Computed values

| crystal | symmetry | case | expt. | functional | remark | calculated energy gap [eV] |
|---|---|---|---|---|---|---|
| TaRh<sub>2</sub>Ga | P4/mmm | (110) facet, 4.1 Å thick film | - | HSE03+SOC | - | 0.0 |
| Cs<sub>2</sub>RhBr<sub>5</sub> | P4/mmm | - | - | optB88-vdW | - | 0.0 |
| stannite Cu<sub>2</sub>HgGeTe<sub>4</sub> | I-42m | (100) facet, 6.1 Å thick film | - | HSE06 | - | 1.1 |
| Pb3Se2Te | P-3m1 | (10-10) surface, 11.4 Å film | - | HSE06 | - | 1.3 |
| alumina | Cmc2<sub>1</sub> | (100) facet, 19.4 Å thick film | bulk Al2O3 (hR10, R-3c): band gap = 8.7 eV (ceramic, >99% purity) | r2SCAN | - | 2.4 |
| Ti<sub>3</sub>AgS<sub>6</sub> | R-3 | (11-20) facet, 5.8 Å thick film | - | HSE06 | doubtful | 0.2 |
| Sc<sub>4</sub>CSn<sub>2</sub> | I4/mmm | (001) facet, 7.4 Å thick film | - | HSE06 | - | 0.5 |
| Bi<sub>5</sub>Se<sub>8</sub> | F-43m | (001) facet, 11.9 Å thick film | - | HSE06 | - | 0.0 |
| HfTiPt<sub>3</sub> | Cmcm | - | - | SCAN | - | 0.0 |
| Ir<sub>4</sub>Ni | I4/m | (100) facet, 14.9 Å thick film | - | HSE06 | - | 0.0 |
| AgCuNiSn | P2<sub>1</sub>/m | (010) facet, 4.3 Å thick film | - | HSE06 | - | 0.0 |
| GaAl2As2Sb | Imm2 | (010) surface, 18.5 Å film | - | HSE12s | - | 1.2 |
| SbS<sub>2</sub> | C2/m | freestanding sheet, 2-layer stack | - | rVV10 | - | 1.2 |
| K<sub>2</sub>SrZn<sub>2</sub>S<sub>4</sub> | C2/m | - | - | PBEsol+D3(BJ) | - | 2.2 |
| WMoTe<sub>4</sub> | Pmn2<sub>1</sub> | - | - | r2SCAN+D3(BJ) | - | 0.0 |
| Ba<sub>4</sub>CaAg | P4/mmm | (110) facet, 11.6 Å thick film | - | HISS | - | 0.0 |